Simulation summary

LDA run on Hf0.5Zr0.5O2 (polar orthorhombic Pca2₁) doped with Al on 6.25% of the cation sublattice and charge-balanced by vacancies on 1.56% of O sites, (111) film at +1% biaxial strain, one quasi-random Hf15Zr15Al2O63 cell, uniform polarization reversal through the tetragonal structure (remark: the same calculation in r2SCAN+rVV10 missed its lab check; the tetragonal structure is distorted; real films switch at far lower fields) finished: intrinsic coercive field from the maximum slope of the switching path, forward = 9.2 MV/cm, intrinsic coercive field from max. dE/dP along the path, backward switching = 5.9 MV/cm
LDA run on ZrO2 (polar orthorhombic Pca2₁) doped with Nd on 6.25% of the cation sublattice and charge-balanced by vacancies on 1.56% of O sites, stress-free, one quasi-random Zr30Nd2O63 cell, uniform polarization reversal through the tetragonal structure (remark: the same calculation in r2SCAN+rVV10 missed its lab check; real films switch at far lower fields) finished: intrinsic coercive field from the maximum slope of the switching path, forward = 22.5 MV/cm, intrinsic coercive field from max. dE/dP along the path, backward switching = 8.5 MV/cm
r2SCAN+rVV10 run on wurtzite Ga0.75Sc0.25N with La on 8.33% of the cation sites, stress-free, one quasi-random Ga32Sc12La4N48 cell, uniform polarization reversal through the layered hexagonal structure (remark: this method missed its lab check; real films switch at far lower fields) finished: intrinsic coercive field from the maximum slope of the switching path, forward = 24.3 MV/cm, intrinsic coercive field from max. dE/dP along the path, backward switching = 24.3 MV/cm
r2SCAN+rVV10 run on polar orthorhombic (Pca21) HfO2 with Al on 6.25% of the cation sites and compensating vacancies on 1.56% of the O sites, with the dopants filling adjacent cation planes in turn, normal to the polar phase's b axis, stress-free, Hf30Al2O63 cell, uniform polarization reversal with the polar and spacer layers swapping roles (remark: this method missed its lab check; another path to the same state is lower; real films switch at far lower fields) finished: intrinsic coercive field from the maximum slope of the switching path, forward = 13.7 MV/cm, intrinsic coercive field from max. dE/dP along the path, backward switching = 11.8 MV/cm
LDA run on wurtzite AlN with Sc on 16.7% of the cation sites, (0001) film at 0% biaxial strain, one quasi-random Al40Sc8N48 cell, uniform polarization reversal through the layered hexagonal structure (remark: the same calculation in r2SCAN+rVV10 missed its lab check; real films switch at far lower fields) finished: intrinsic coercive field from the maximum slope of the switching path, forward = 28.0 MV/cm, intrinsic coercive field from max. dE/dP along the path, backward switching = 28.1 MV/cm
r2SCAN+rVV10 run on polar orthorhombic Hf0.5Zr0.5O2 (S.G. 29, Pca21), 3.12% O site vacancies, uncompensated, stress-free, one quasi-random Hf16Zr16O62 cell, uniform polarization reversal with oxygen crossing the cation planes, through Pbcm (remark: this method missed its lab check; real films switch at far lower fields) finished: intrinsic coercive field from the maximum slope of the switching path, forward = 14.2 MV/cm, intrinsic coercive field from max. dE/dP along the path, backward switching = 14.0 MV/cm
LDA run on Ge-doped polar orthorhombic Hf0.5Zr0.5O2 (Pca2₁) with Ge on 6.25% of cation sites, (001) film at -3% biaxial strain, one quasi-random Hf15Zr15Ge2O64 cell, uniform polarization reversal with oxygen crossing the cation planes, through Pbcm (remark: the same calculation in r2SCAN+rVV10 missed its lab check; real films switch at far lower fields) finished: intrinsic coercive field from the maximum slope of the switching path, forward = 13.2 MV/cm, intrinsic coercive field from max. dE/dP along the path, backward switching = 13.3 MV/cm
LDA run on polar orthorhombic (Pca21) ZrO2, (111) film at -2% biaxial strain, uniform polarization reversal with the polar and spacer layers swapping roles (remark: the same calculation in r2SCAN+rVV10 missed its lab check; real films switch at far lower fields) finished: intrinsic coercive field from the maximum slope of the switching path, forward = 9.2 MV/cm, intrinsic coercive field from max. dE/dP along the path, backward switching = 9.2 MV/cm
LDA run on polar orthorhombic (Pca21) HfO2, (101) film at -1% biaxial strain, uniform polarization reversal through the tetragonal structure (remark: the same calculation in r2SCAN+rVV10 missed its lab check; real films switch at far lower fields) finished: intrinsic coercive field from the maximum slope of the switching path, forward = 19.2 MV/cm, intrinsic coercive field from max. dE/dP along the path, backward switching = 19.3 MV/cm
r2SCAN+rVV10 run on ZrO2 (polar orthorhombic Pca2₁) doped with Sc on 6.25% of the cation sublattice and charge-balanced by vacancies on 1.56% of O sites, (111) film at +2% biaxial strain, one quasi-random Zr30Sc2O63 cell, uniform polarization reversal with oxygen crossing the cation planes, through Pbcm (remark: this method missed its lab check; real films switch at far lower fields) finished: intrinsic coercive field from the maximum slope of the switching path, forward = 15.3 MV/cm, intrinsic coercive field from max. dE/dP along the path, backward switching = 15.5 MV/cm
LDA run on Hf0.5Zr0.5O2 (polar orthorhombic Pca2₁) doped with Mn on 6.25% of the cation sublattice and charge-balanced by vacancies on 3.12% of O sites, stress-free, one quasi-random Hf15Zr15Mn2O62 cell, uniform polarization reversal with oxygen crossing the cation planes, through Pbcm (remark: the same calculation in r2SCAN+rVV10 missed its lab check; real films switch at far lower fields) finished: intrinsic coercive field from the maximum slope of the switching path, forward = 16.7 MV/cm, intrinsic coercive field from max. dE/dP along the path, backward switching = 16.8 MV/cm
PBEsol run on polar orthorhombic (Pca2_1) Hf0.5Zr0.5O2, La on 3.12% of cation sites, Ga on 3.12% of cation sites, compensating O vacancies on 1.56% of O sites, stress-free, one quasi-random Hf15Zr15LaGaO63 cell, uniform polarization reversal with the polar and spacer layers swapping roles (remark: the same calculation in r2SCAN+rVV10 missed its lab check; another path to the same state is lower; real films switch at far lower fields) finished: intrinsic coercive field from the maximum slope of the switching path, forward = 12.3 MV/cm, intrinsic coercive field from max. dE/dP along the path, backward switching = 12.9 MV/cm
r2SCAN+rVV10 run on ZrO2 (polar orthorhombic Pca2₁) doped with Y on 6.25% of the cation sublattice and charge-balanced by vacancies on 1.56% of O sites, (001) film at 0% biaxial strain, one quasi-random Zr30Y2O63 cell, uniform polarization reversal with oxygen crossing the cation planes, through Pbcm (remark: this method missed its lab check; real films switch at far lower fields) finished: intrinsic coercive field from the maximum slope of the switching path, forward = 15.4 MV/cm, intrinsic coercive field from max. dE/dP along the path, backward switching = 14.4 MV/cm
LDA run on wurtzite AlN with Mg on 4.17% of the cation sites and Ta on 2.08% of the cation sites, stress-free, one quasi-random Al45Mg2TaN48 cell, uniform polarization reversal through the layered hexagonal structure (remark: the same calculation in r2SCAN+rVV10 missed its lab check; real films switch at far lower fields) finished: intrinsic coercive field from the maximum slope of the switching path, forward = 24.0 MV/cm, intrinsic coercive field from max. dE/dP along the path, backward switching = 24.0 MV/cm
LDA run on wurtzite Al0.75Sc0.25N with Ga on 8.33% of the cation sites, (0001) film at +2% biaxial strain, one quasi-random Al32Sc12Ga4N48 cell, uniform polarization reversal through the layered hexagonal structure (remark: the same calculation in r2SCAN+rVV10 missed its lab check; real films switch at far lower fields) finished: intrinsic coercive field from the maximum slope of the switching path, forward = 16.4 MV/cm, intrinsic coercive field from max. dE/dP along the path, backward switching = 15.8 MV/cm
PBEsol run on Ce-doped polar orthorhombic ZrO2 (Pca2₁) with Ce on 6.25% of cation sites, (001) film at -3% biaxial strain, one quasi-random Zr30Ce2O64 cell, uniform polarization reversal with oxygen crossing the cation planes, through Pbcm (remark: the same calculation in r2SCAN+rVV10 missed its lab check; real films switch at far lower fields) finished: intrinsic coercive field from the maximum slope of the switching path, forward = 15.2 MV/cm, intrinsic coercive field from max. dE/dP along the path, backward switching = 15.1 MV/cm
r2SCAN run on polar orthorhombic HfO2 (S.G. 29, Pca21), 4.69% O site vacancies, uncompensated, stress-free, Hf32O61 cell, uniform polarization reversal with the polar and spacer layers swapping roles (remark: the same calculation in r2SCAN+rVV10 missed its lab check; real films switch at far lower fields) finished: intrinsic coercive field from the maximum slope of the switching path, forward = 18.5 MV/cm, intrinsic coercive field from max. dE/dP along the path, backward switching = 12.4 MV/cm
PBEsol run on Zr-doped wurtzite GaN with Zr on 6.25% of cation sites and charge-compensating vacancies on 2.08% of cation sites, stress-free, one quasi-random Ga44Zr3N48 cell, uniform polarization reversal through the layered hexagonal structure (remark: the same calculation in r2SCAN+rVV10 missed its lab check; real films switch at far lower fields) finished: intrinsic coercive field from the maximum slope of the switching path, forward = 30.1 MV/cm, intrinsic coercive field from max. dE/dP along the path, backward switching = 30.1 MV/cm
r2SCAN+rVV10 run on wurtzite GaN with Mg on 6.25% of the cation sites and compensating vacancies on 2.08% of the N sites, stress-free, one quasi-random Ga45Mg3N47 cell, uniform polarization reversal through the layered hexagonal structure (remark: this method missed its lab check; real films switch at far lower fields) finished: intrinsic coercive field from the maximum slope of the switching path, forward = 41.1 MV/cm, intrinsic coercive field from max. dE/dP along the path, backward switching = 42.4 MV/cm
PBEsol run on Te-doped polar orthorhombic Hf0.5Zr0.5O2 (Pca2₁) with Te on 3.12% of cation sites, stress-free, one quasi-random Zr16Hf15TeO64 cell, uniform polarization reversal with the polar and spacer layers swapping roles (remark: the same calculation in r2SCAN+rVV10 missed its lab check; another path to the same state is lower; real films switch at far lower fields) finished: intrinsic coercive field from the maximum slope of the switching path, forward = 15.9 MV/cm, intrinsic coercive field from max. dE/dP along the path, backward switching = 16.0 MV/cm
r2SCAN run on Hf0.5Zr0.5O2 (polar orthorhombic Pca2₁) doped with Sc on 6.25% of the cation sublattice and charge-balanced by vacancies on 1.56% of O sites, stress-free, one quasi-random Hf15Zr15Sc2O63 cell, uniform polarization reversal with the polar and spacer layers swapping roles (remark: the same calculation in r2SCAN+rVV10 missed its lab check; another path to the same state is lower; real films switch at far lower fields) finished: intrinsic coercive field from the maximum slope of the switching path, forward = 14.7 MV/cm, intrinsic coercive field from max. dE/dP along the path, backward switching = 12.8 MV/cm
r2SCAN+rVV10 run on boron-doped wurtzite Ga0.75Sc0.25N (12.5% of cation sites), stress-free, one quasi-random Ga30Sc12B6N48 cell, uniform polarization reversal through the layered hexagonal structure (remark: this method missed its lab check; real films switch at far lower fields) finished: intrinsic coercive field from the maximum slope of the switching path, forward = 26.1 MV/cm, intrinsic coercive field from max. dE/dP along the path, backward switching = 28.0 MV/cm
r2SCAN run on wurtzite AlN with Sc on 20.8% of the cation sites, stress-free, one quasi-random Al38Sc10N48 cell, uniform polarization reversal through the layered hexagonal structure (remark: the same calculation in r2SCAN+rVV10 missed its lab check; real films switch at far lower fields) finished: intrinsic coercive field from the maximum slope of the switching path, forward = 21.2 MV/cm, intrinsic coercive field from max. dE/dP along the path, backward switching = 21.2 MV/cm
r2SCAN+rVV10 run on gallium-doped wurtzite Al0.75Sc0.25N (16.7% of cation sites), stress-free, one quasi-random Al28Sc12Ga8N48 cell, uniform polarization reversal through the layered hexagonal structure (remark: this method missed its lab check; real films switch at far lower fields) finished: intrinsic coercive field from the maximum slope of the switching path, forward = 21.1 MV/cm, intrinsic coercive field from max. dE/dP along the path, backward switching = 20.6 MV/cm
LDA run on La,F-codoped polar orthorhombic ZrO2 (Pca2₁) with La on 12.5% of cation sites and F on 6.25% of anion sites, stress-free, one quasi-random Zr28La4O60F4 cell, uniform polarization reversal with oxygen crossing the cation planes, through Pbcm (remark: the same calculation in r2SCAN+rVV10 missed its lab check; real films switch at far lower fields) finished: intrinsic coercive field from the maximum slope of the switching path, forward = 15.6 MV/cm, intrinsic coercive field from max. dE/dP along the path, backward switching = 13.5 MV/cm
LDA run on polar orthorhombic (Pca21) ZrO2 with Y on 3.12% of the cation sites, Sc on 3.12% of the cation sites and compensating vacancies on 1.56% of the O sites, stress-free, one quasi-random Zr30YScO63 cell, uniform polarization reversal with oxygen crossing the cation planes, through Pbcm (remark: the same calculation in r2SCAN+rVV10 missed its lab check; real films switch at far lower fields) finished: intrinsic coercive field from the maximum slope of the switching path, forward = 15.7 MV/cm, intrinsic coercive field from max. dE/dP along the path, backward switching = 14.9 MV/cm
PBEsol run on polar orthorhombic (Pca21) Hf0.5Zr0.5O2 with N on 3.12% of the anion sites and compensating vacancies on 1.56% of the O sites, stress-free, one quasi-random Hf16Zr16O61N2 cell, uniform polarization reversal through the tetragonal structure (remark: the same calculation in r2SCAN+rVV10 missed its lab check; real films switch at far lower fields) finished: intrinsic coercive field from the maximum slope of the switching path, forward = 12.7 MV/cm, intrinsic coercive field from max. dE/dP along the path, backward switching = 9.5 MV/cm
PBEsol run on Pca2_1 Hf0.5Zr0.5O2:Al with 6.25% Al on the cation sublattice and 1.56% compensating plus 3.12% uncompensated V_O on the O sublattice, stress-free, one quasi-random Hf15Zr15Al2O61 cell, uniform polarization reversal with oxygen crossing the cation planes, through Pbcm (remark: the same calculation in r2SCAN+rVV10 missed its lab check; real films switch at far lower fields) finished: intrinsic coercive field from the maximum slope of the switching path, forward = 18.0 MV/cm, intrinsic coercive field from max. dE/dP along the path, backward switching = 14.0 MV/cm
r2SCAN+rVV10 run on polar orthorhombic (Pca21) HfO2 with Ca on 3.12% of the cation sites and compensating vacancies on 1.56% of the O sites, (001) film at +1% biaxial strain, one quasi-random Hf31CaO63 cell, uniform polarization reversal with the polar and spacer layers swapping roles (remark: this method missed its lab check; real films switch at far lower fields) finished: intrinsic coercive field from the maximum slope of the switching path, forward = 24.3 MV/cm, intrinsic coercive field from max. dE/dP along the path, backward switching = 16.2 MV/cm
r2SCAN run on polar orthorhombic (Pca21) ZrO2 with Fe on 18.8% of the cation sites and compensating vacancies on 4.69% of the O sites, stress-free, one quasi-random Zr26Fe6O61 cell, uniform polarization reversal with oxygen crossing the cation planes, through Pbcm (remark: the same calculation in r2SCAN+rVV10 missed its lab check; includes an atom's hop to another site; real films switch at far lower fields) finished: intrinsic coercive field from the maximum slope of the switching path, forward = 13.6 MV/cm, intrinsic coercive field from max. dE/dP along the path, backward switching = 13.7 MV/cm
r2SCAN run on ZrO2 (polar orthorhombic Pca2₁) doped with Gd on 6.25% of the cation sublattice and charge-balanced by vacancies on 1.56% of O sites, (111) film at -2% biaxial strain, one quasi-random Zr30Gd2O63 cell, uniform polarization reversal through the tetragonal structure (remark: the same calculation in r2SCAN+rVV10 missed its lab check; the polar phase is strongly distorted; real films switch at far lower fields) finished: intrinsic coercive field from the maximum slope of the switching path, forward = 6.4 MV/cm, intrinsic coercive field from max. dE/dP along the path, backward switching = 4.6 MV/cm
r2SCAN+rVV10 run on Ce-doped polar orthorhombic HfO2 (Pca2₁) with Ce on 6.25% of cation sites, (111) film at +1% biaxial strain, one quasi-random Hf30Ce2O64 cell, uniform polarization reversal with oxygen crossing the cation planes, through Pbcm (remark: this method missed its lab check; real films switch at far lower fields) finished: intrinsic coercive field from the maximum slope of the switching path, forward = 17.3 MV/cm, intrinsic coercive field from max. dE/dP along the path, backward switching = 17.5 MV/cm